First-principles data

Formula; Case; Method; Remark; E_diss at 0 K [eV]
gas-phase dissociation IrMeCl3⁺ → IrCl3 + CH3⁺; -; ωB97M-V//ωB97X-D3(BJ); not checked against measurements; 3.01
dissociation of gas-phase SiF3(NiPr2)⁺ into SiF2(NiPr2)⁺ and F; -; ωB97M-V//ωB97X-D3(BJ); not checked against measurements; 5.13
gas-phase dissociation Si(OH)(OEt)2⁺ → Si(OEt)2 + OH⁺; -; ωB97M-V//ωB97X-D3(BJ); not checked against measurements; 10.24
the gas-phase dissociation ZnMe2(thf)⁺ → ZnMe(thf) + CH3⁺; thf: tetrahydrofuran; ωB97M-V//ωB97X-D3(BJ); not checked against measurements; 5.27
gas-phase dissociation ZnEt(iBu)⁺ → Zn(iBu) + C2H5⁺; -; ωB97M-V//ωB97X-D3(BJ); not checked against measurements; 2.76
the gas-phase dissociation RhCp(CNMe)⁺ → Rh(CNMe)⁺ + Cp; CNMe: methyl isocyanide; ωB97M-V//ωB97X-D3(BJ); not checked against measurements; 3.48
loss of neutral CO from Fe(CO)2(NO)2⁻ to form Fe(CO)(NO)2⁻ in the gas phase; -; ωB97M-V//ωB97X-D3(BJ); "not checked against measurements; spin-contaminated"; 1.03
dissociation of gas-phase MoClBr4⁺ into MoClBr3⁺ and Br; -; ωB97M-V//ωB97X-D3(BJ); "not checked against measurements; unsure, as CCSD(T) disagrees; a ground state's spin is unsure"; 0.51
gas-phase dissociation Cu(hfac)(vtms)⁺ → Cu(vtms) + hfac⁺ (rearranged); hfac: hexafluoroacetylacetonato, vtms: vinyltrimethylsilane; ωB97M-V//ωB97X-D3(BJ); "not checked against measurements; the double hybrid and the other functionals disagree"; 6.88
unimolecular decomposition of the isolated (SiF3)2O cation to SiF3O + SiF3⁺; parent molecule: hexafluorodisiloxane; ωB97M-V//ωB97X-D3(BJ); not checked against measurements; 2.30
the gas-phase dissociation IrF6⁺ → IrF5 + F⁺; -; ωB97M-V//ωB97X-D3(BJ); "not checked against measurements; includes a large, rough spin-orbit shift; far from the other functionals"; 6.76
gas-phase dissociation In(CH2Ph)Cl2⁻ → In(CH2Ph)Cl⁻ + Cl; -; ωB97M-V//ωB97X-D3(BJ); not checked against measurements; 3.26